Calculated properties

1. one Ni adatom on the Al(111) surface biaxially compressed by 3%: transition-state theory on RPBE with r²SCAN+rVV10's prefactor (remark: not checked against measurements; the prefactor is assumed, and may be tenfold off) exchange frequency per pathway with a surface atom at 25 °C 78000 s⁻¹, exchange frequency per pathway with a surface atom at 100 °C 2.6e+06 s⁻¹, exchange frequency per pathway with a surface atom at 250 °C 1.4e+08 s⁻¹, exchange frequency per pathway with a surface atom at 400 °C 1.3e+09 s⁻¹
2. one W adatom on the Cu(110) surface biaxially compressed by 1.5%: transition-state theory on RPBE with r²SCAN+rVV10's prefactor (remark: not checked against measurements; the adatom is metastable, as it's lower once it enters or rearranges the surface; the adatom is partly embedded, or the surface buckles under it; the prefactor is assumed, and may be tenfold off; only a scale, as the barrier is under 3 kT) exchange frequency per pathway with a surface atom at 25 °C 2.8e+12 s⁻¹, exchange frequency per pathway with a surface atom at 100 °C 3.3e+12 s⁻¹, exchange frequency per pathway with a surface atom at 250 °C 3.9e+12 s⁻¹, exchange frequency per pathway with a surface atom at 400 °C 4.3e+12 s⁻¹